With SCAN+rVV10, we obtain for Cd_{Cu} in tetragonal Al3CuCo2 [P4/mmm, no. 123] (1 in 4) a density of states N(E) averaged over approximately E_F ± 0.4 eV of 0.415 states/eV per atom.